DFT results

Within DFT-LDA, Pt1 Se4 Ta1 (C2/m) is found to have a mean density of states in a window of roughly ±0.2 eV centred on E_F of 0.556 states/eV per atom. Within DFT (PBEsol), C15 ZrMn2 (Fd-3m) is found to have a mean density of states in a window of roughly ±0.2 eV centred on E_F of 1.090 states/eV per atom, a degree of spin polarisation around E_F of 37.12 % and a largest local magnetic moment (spin contribution) of 0.796 Bohr magnetons. Within DFT (PBEsol), AlBSb2 (R3m) (at 3 GPa) is found to have a mean density of states in a window of roughly ±0.2 eV centred on E_F of 0.104 states/eV per atom. Ta2 W3 (C2/m) was studied in DFT (r2SCAN), where its mean density of states in a window of roughly ±0.2 eV centred on E_F equals 0.510 states/eV per atom. Ag5CdPb2 (Pmm2) (on the lattice of Ag5CdSn2) was studied in DFT (r2SCAN), where its mean density of states in a window of roughly ±0.2 eV centred on E_F equals 0.255 states/eV per atom. Co1 Gd1 Ni4 (Cmmm) (+1% uniaxial strain parallel to [100]) was studied in WC, where its mean density of states in a window of roughly ±0.2 eV centred on E_F equals 1.196 states/eV per atom, its degree of spin polarisation around E_F equals -51.95 % and its largest local magnetic moment (spin contribution) equals 6.853 Bohr magnetons. Ge2 Hf1 Sn1 (R3m) was studied in vdW-DF2 (remark: doubtful), where its mean density of states in a window of roughly ±0.2 eV centred on E_F equals 0.133 states/eV per atom. ZrTi3Si4 (Pm) was studied in DFT-LDA, where its mean density of states in a window of roughly ±0.2 eV centred on E_F equals 0.318 states/eV per atom.